gaseous Se2, name: diselenium by binary-encounter-Bethe (BEB) theory on Hartree-Fock orbitals with an ωB97M-V threshold (remark: this method missed its lab check) => maximum total electron-impact ionization cross section 8.63 Å²
hydrolytic cleavage of the Si-O bond in aqueous Si(CH3)(OH)2-OSiH3 (a cluster representing a low-k OSG dielectric), +2 explicit H2O, pure H2O, associative by DLPNO-CCSD(T)/CBS//B3LYP-D4 plus ωB97M-V/SMD solvation (remark: this method missed its lab check) => activation free energy at 25 °C (largest rise from the reactants or any earlier minimum) 128.1 kJ/mol, log10 of the Eyring rate constant per bond (s⁻¹) in pure water at 25 °C -9.6
monoclinic ZrO2 (space group P21/c), interstitial Zr, net spin 0 μB at charge +4 and 1 μB at charge +3 by HISS (remark: an unsure charge correction; such barriers missed their lab check, and real ones can be far lower) => Marcus barrier height for electron trapping at the defect with charge +4 0.81 eV
amorphous InZnO_x (In/Zn = 1/2), O atom (bonded to 1 In and 3 Zn; to 1 In and 4 Zn without the defect; 2.95 Å from the defect) at interstitial H (charge -1; as a hydroxyl; nearest metals Zn at 2.7 Å, In at 2.7 Å, Zn at 2.8 Å, Zn at 3.1 Å and Zn at 3.1 Å) by r2SCAN (remark: such values missed their lab check; a learned potential made the glass; it may ionize in a larger cell; metals trap two of the electrons, and in HSE06 such forms are almost never as stable as charge +1; includes a lasting rearrangement of the glass) => ¹⁷O quadrupole coupling constant (C_Q) 3.44 MHz, quadrupolar asymmetry parameter ηQ 0.45
a-Al2O3/a-In3GaZn2O8 stack, Ga atom (bonded to 3 O at 1.89 to 1.92 Å and 1 In at 2.71 Å; 1.8 Å from the defect's centre; 1.2 Å into the amorphous In3GaZn2O8 from the interface) at an O vacancy (charge 0; 1.1 Å into the amorphous In3GaZn2O8 from the interface) in a stack by r²SCAN ΔSCF on HSE06 geometries (remark: atoms' shifts narrowly missed their lab check; one small model of the interface; includes a wider rearrangement of the stack; atoms move off their sites) => Ga 2p binding energy shift relative to the average inside the defect-free amorphous In3GaZn2O8 -0.31 eV
germanium, complex formed by a Li interstitial defect and substitutional Al, at the measured lattice, charge 0, atom: Li with 1 Al at 2.55 Å and 9 Ge at 2.55 to 2.87 Å, part of the defect by HSE06 ΔSCF on r²SCAN geometries (remark: such values missed their lab check, which had only other elements; one k-point can split like atoms by about 0.3 eV) => Li 1s core-level binding energy shift relative to interstitial Li in charge state +1 -0.37 eV
amorphous In-Ga-Zn-O (In:Ga:Zn = 3:1:2), O atom (of those within 4 Å) whose 1s level changes most at an O vacancy holding one H (charge -1; with two electrons trapped on metals) by HSE06 on r²SCAN geometries (remark: such values missed their lab check; a learned potential made the glass; most sites may ionize in a larger cell; some sites aren't minima in HSE06; some sites include a lasting rearrangement of the glass; most sites are probably less stable than at charge +1) => ¹⁷O C_Q magnitude (mean of 22 sites) 3.69 MHz, unsigned ¹⁷O QCC (C_Q), min. over 22 sites 1.42 MHz, highest absolute value of C_Q(¹⁷O) across 22 sites 5.74 MHz, ¹⁷O C_Q magnitude std. dev. (1σ, 22 sites) 1.35 MHz, ¹⁷O NMR quadrupolar coupling magnitude abs(C_Q), averaged over the 4 sites with 2 O–In and 1 O–Ga bonds each 4.62 MHz, ¹⁷O NQCC magnitude abs(C_Q), averaged over the 3 sites where it is bonded to 2 In, 1 Ga and 1 Zn 2.07 MHz
bare tetragonal SrTiO3(001), TiO2-ended, ordered monolayer of the amine C18H39N (R-NH2 → RNH2*, R = octadecyl), 3.3 molecules per nm², 1 per cell by optB88-vdW on rev-vdW-DF2 geometries (remark: not checked against measurements) => grafting energy per molecule from the vapour onto the ungrafted surface (favourable when negative) -3.30 eV
monoclinic HfO2 (space group P21/c), Sc on Hf's site next to Sc on Hf's site, charge -1, spin 1/2, about C1 symmetry, nucleus: Sc with 7 O at 2.06 to 2.33 Å, part of the defect, 2.17 Å from the atom with the most spin by r²SCAN on HSE06 geometries (remark: transition-metal guests' couplings missed their lab check; this charge is never the stable one) => scandium-45 isotropic hyperfine constant -15.2 MHz, axial ⁴⁵Sc HFC parameter b (A∥ = A_iso + 2b) -0.26 MHz
C(100)-(2×1):H diamond, singly H-terminated dimer atoms, etch step Cl2(g) → 2 Cl (near the surface, with no covalent bond to it), with none of the surface's bonds parted (the first reaction of Cl2 near the C-C dimer bond of (*C)2(*CH)CH), simulation cell with a 1.01 nm² cross-section parallel to the surface by HSE06-D3(BJ)//r²SCAN+rVV10 (remark: not checked against measurements) => ΔE_ads before reaction (negative if bound) -0.22 eV
α-quartz silica, K interstitial defect, charge 0, spin 1/2, about C1 symmetry, nucleus: O with 2 Si at 1.60 to 1.62 Å, 3.32 Å from the atom with the most spin by HSE06 (remark: this charge is never the stable one) => isotropic ¹⁷O HFCC -7.46 MHz, ¹⁷O anisotropic hfi parameter (A∥ − a)/2 -0.78 MHz, ¹⁷O quadrupolar coupling constant CQ -5.43 MHz, electric field gradient asymmetry parameter 0.16, atomic spin population (Voronoi partitioning) 0.013 electrons, s contribution to the site's PAW-sphere spin magnetisation 0.001 electrons
gaseous Si(GeH3)(NMe2)3, name: tris(dimethylamino)(germyl)silane by binary-encounter-Bethe (BEB) theory on Hartree-Fock orbitals with an ωB97M-V threshold (remark: not checked against measurements) => electron-impact total ionization cross section (TICS) at 8 eV 0.0380 Å², electron-impact total ionization cross section (TICS) at 10 eV 0.531 Å², electron-impact total ionization cross section (TICS) at 12 eV 1.54 Å², electron-impact total ionization cross section (TICS) at 15 eV 4.19 Å², electron-impact total ionization cross section (TICS) at 20 eV 10.6 Å², electron-impact total ionization cross section (TICS) at 30 eV 20.4 Å²
orthorhombic germanium selenide, Gd replacing Ge, using elemental reference phases for the atomic chemical potentials by r²SCAN+rVV10 with HSE06 band edges (remark: not converged with the cell's size; the guest's 4f shell is frozen; not checked against measurements) => formation energy with the Fermi level at midgap -3.81 eV, ground-state defect charge for EF − EV = Eg/2 1 e
CH2CCHCHCHCCH* → CHCCHCHCHCCH* + H* on Rh(100) by rev-vdW-DF2 (remark: this method missed its lab check) => barrier height from the adsorbed reactant to the transition state 0.24 eV, apparent activation energy relative to the gas-phase reactant -6.34 eV
three-step thermal ALD of W on the W(110) surface with sequential W(CH3)6, HI and H2 exposures, doses: 10 Pa for 2 s then 100 Pa for 10 s then 100 Pa for 10 s, with 5 s purges by a mean-field microkinetic model on optB88-vdW//rev-vdW-DF2 (worse than guessing on published processes) (remark: this model missed its lab check; the model has no sink for the precursor's carbon, so any that stays limits growth; saturation is unsure, as dense layers rebuild the surface; no growth of W, with solid C favoured; that may be false, as this functional puts deposition too far uphill) => net W growth per cycle at 100 °C 0.00 atoms/nm², net W growth per cycle at 200 °C 0.00 atoms/nm², net W growth per cycle at 300 °C 0.00 atoms/nm², net W growth per cycle at 400 °C 0.0089 atoms/nm²
gas-phase formation of MoO2(CH3S)Cl and HCl from MoO2Cl2 and CH3SH by protonolysis by transition-state theory with Eckart tunneling on PBE0-D3(BJ)//ωB97X-D3(BJ) (remark: the same calculation in ωB97M-V missed its lab check on rates) => log10 rate constant (cm3 molecule-1 s-1, 100 °C, high-P limit) -20.6, log10 rate constant (cm3 molecule-1 s-1, 200 °C, high-P limit) -19.3, log10 rate constant (cm3 molecule-1 s-1, 300 °C, high-P limit) -18.4, log10 rate constant (cm3 molecule-1 s-1, 400 °C, high-P limit) -17.8